Computed values

compound; case; theory; remark; thermochemical threshold energy at 0 K [eV]
polar dissociation of an isolated SOF molecule to SO⁺ and F⁻ by electron impact; -; ωB97M-V//ωB97X-D3(BJ); not checked against measurements; 10.67
gas-phase ion-pair formation e⁻ + In(OMe) → In⁺ + OCH3⁻ + e⁻; -; ωB97M-V//ωB97X-D3(BJ); not checked against measurements; 7.65
gas-phase dissociative electron attachment e⁻ + ZnMe(nBu) → ZnMe⁻ + nBu; -; ωB97M-V//ωB97X-D3(BJ); not checked against measurements; 2.13
the gas-phase ion-pair formation e⁻ + Ru(N2) → Ru⁻ + N2⁺ + e⁻; -; B2GP-PLYP-D3(BJ)//ωB97X-D3(BJ); "not checked against measurements; an atom's spin-orbit lowering may be too small"; 15.43
electron-impact dissociative attachment of SiH3(CF3) gas forming SiH2(CF3) and H⁻; -; B2GP-PLYP-D3(BJ)//ωB97X-D3(BJ); not checked against measurements; 3.37
gas-phase dissociative ionization e⁻ + SnCl3(NEtMe) → SnCl3 + NEtMe⁺ (rearranged) + 2 e⁻; -; PBE0-D3(BJ)//ωB97X-D3(BJ); not checked against measurements; 7.61
the gas-phase dissociative ionization e⁻ + WHF3 → WF3⁺ + H + 2 e⁻; -; ωB97M-V//ωB97X-D3(BJ); "not checked against measurements; a ground state's spin is unsure; spin-contaminated"; 11.28
the gas-phase ion-pair formation e⁻ + BH2(OtBu) → BH2⁻ + OtBu⁺ (rearranged) + e⁻; -; ωB97M-V//ωB97X-D3(BJ); "not checked against measurements; a ground state's spin is unsure"; 11.62
dissociative attachment process e + AlHI2 → H + AlI2⁻ in the gas phase; -; B2GP-PLYP-D3(BJ)//ωB97X-D3(BJ); not checked against measurements; 0.73
gas-phase dissociative electron attachment e⁻ + ZnMe(SiMe3) → ZnMe⁻ + SiMe3; -; ωB97M-V//ωB97X-D3(BJ); not checked against measurements; 2.16
the gas-phase dissociative electron attachment e⁻ + Sr(allyl) → Sr + allyl⁻; -; B2GP-PLYP-D3(BJ)//ωB97X-D3(BJ); not checked against measurements; 1.09
ionizing collision of an electron with a free CHFClBr molecule producing CFClBr + H⁺ + 2e; -; ωB97M-V//ωB97X-D3(BJ); -; 17.57
the gas-phase dissociative electron attachment e⁻ + GaMeBr → GaMe + Br⁻; -; ωB97M-V//ωB97X-D3(BJ); not checked against measurements; -0.98
ion-pair dissociation of gaseous CdF into Cd⁺ and F⁻ by electron impact; -; r2SCAN-D4//ωB97X-D3(BJ); not checked against measurements; 8.30
Cl-atom loss on electron ionization of gaseous GeCl3Br (products: GeCl2Br⁺ + Cl + 2 e⁻); -; r2SCAN-D4//ωB97X-D3(BJ); not checked against measurements; 12.09
gas-phase ion-pair formation e⁻ + Fe(OH)(Me-amd) → Fe(Me-amd)⁺ + OH⁻ + e⁻; Me-amd: N,N'-dimethylacetamidinato; B2GP-PLYP-D3(BJ)//ωB97X-D3(BJ); not checked against measurements; 8.85